Q: What does DFT-PBEsol give for the (110) facet of MgSbSe₂Br (space group C2/m) (11.3 Å slab)?
A: The ionization energy is 5.76 eV.

Q: What does PET-OMat-S (machine-learned potential) give for IrBiP (space group P2₁/c)?
A: The mean atomic volume is 20.3 Å³/atom.

Task: estimate the DFT-PBEsol result for a (100) surface slab of W₅Mo₄ (thickness ≈ 9 Å).
Answer: work function 4.20 eV

Task: estimate the PBEsol+U result for LaCrCl2F4 (space group I4/mmm).
Answer: net spin moment 0.38 μB/atom

Q: What does GLLB-SC give for a sheet of MoTe2 (space group P-6m2) (2 layers)?
A: The electron effective mass m* is 0.57 m_e.

Task: estimate the N12 result for the (001) surface of SnGe2 (space group I41/amd) (9.0 Å film, hydrogen-capped).
Answer: conduction band minimum below the vacuum level 3.84 eV

Task: estimate the DFT-r2SCAN result for a neutral Ba vacancy (14-fold site) in Ba5Pt2In (space group Fmmm) (32-atom cell).
Answer: average outward relaxation of the first-neighbor shell around the defect -0.060 Å and maximum host-atom displacement 0.257 Å

Task: estimate the MACE-MPA-0 (machine-learned potential) result for a neutral In-on-Ti antisite (6-fold site) in Ti3InN2 (space group P63/mmc) (48-atom cell, from the pure elements).
Answer: E_form 6.12 eV

Q: What does DFT-r2SCAN give for Co substituting for Hg in HgTe (space group P3221) (8.33% Co)?
A: The total spin moment per cell is 3 Bohr magnetons and the highest spin moment of any atom is 2.363 Bohr magnetons.

Task: estimate the DFT-PBEsol result for Cd₃ZnSTe₃ (space group R3m).
Answer: incompressibility 46 GPa

Task: estimate the DFT-HSE06 result for Sc substituting for Zr in Mg2ZrTiN4 (space group P2/m) (1 in 4).
Answer: calculated largest eigenvalue gap in the neighborhood of the Fermi level 1.580 eV and calculated HOMO-LUMO energy gap ΔEHL 0.000 eV

Task: estimate the DFT-r2SCAN result for a sheet of AuPS2 (space group Pm) (3 layers).
Answer: calculated smallest valence-to-conduction band gap at the same k-point 0.833 eV

Task: estimate the DFT-HSE06 result for Br substituting for Se (next to 1 Cd and 3 Hg) in Cd2Hg3ZnSe6 (space group P3m1) (1 in 24).
Answer: calculated largest eigenvalue gap in the neighborhood of the Fermi level 0.399 eV and calculated HOMO-LUMO energy gap ΔEHL 0.000 eV

Q: What does DFT (LDA) give for a neutral W vacancy defect (site 3 of 3) in W₃MoSe₇Te (space group Pm) (vs. pure elements, 24 atoms/cell) (remark: doubtful: it includes the strain energy of another functional's geometry)?
A: The E_form is 4.64 eV.

Q: What does DFT-HSE06 give for RhPdZnGa (space group P4mm)?
A: The calculated E_gap is 0.00 eV.

Q: What does DFT (LDA) give for an Au atom occupying an Al lattice site in AlB₂ (aluminium diboride) (space group P6/mmm) (sublattice concentration 1/24)?
A: The density of electronic states g(E) within roughly 0.4 eV on either side of the Fermi level is 0.134 states/eV per atom.

Q: What does r²SCAN+SOC give for GaAl₂P₂Sb (space group Cm) (remark: doubtful)?
A: The mh* (harmonic average over directions) is 0.399 m_e.

Task: estimate the DFT-r2SCAN result for Y₆PtTe₃S₂ (space group C2/m).
Answer: density of electronic states g(E) within roughly 0.4 eV on either side of the Fermi level 0.422 states/eV per atom

Q: What does optB88-vdW give for an Ir atom occupying a Sn lattice site in A15 Mo₃Sn (sublattice concentration 1/8)?
A: The density of electronic states g(E) within roughly 0.4 eV on either side of the Fermi level is 0.641 states/eV per atom.

Q: What does r²SCAN+SOC give for a neutral Ga-on-Al antisite defect (site 2 of 2) in InGa₃Al₂Sb₆ (space group C2) (vs. pure elements, 36 atoms/cell) (remark: doubtful: it includes the strain energy of another functional's geometry)?
A: The E_form is 0.08 eV.

Task: estimate the DFT-PBEsol result for FeAg4Pd2Cu2 (space group Cm).
Answer: average distance from Pd to its 12 nearest neighbors 2.760 Å and average distance from Ag to its 12 nearest neighbors 2.767 Å

Task: estimate the DFT-r2SCAN result for CaCuBi (space group Pnma) (remark: doubtful: it relaxed to a cell whose proportions differ from the given one's by over 8%).
Answer: formation energy from the elements -0.57 eV/atom

Task: estimate the r²SCAN+SOC result for PdAu₃Ag₅Sn₃ (space group P3m1).
Answer: density of electronic states g(E) within roughly 0.4 eV on either side of the Fermi level 0.330 states/eV per atom

Q: What does SevenNet-l3i5 (machine-learned potential) give for Cs₂GeF₂Cl₄ (space group I4/mmm)?
A: The lowest optical phonon frequency at Γ (imaginary shown as negative) is -27.29 1/cm.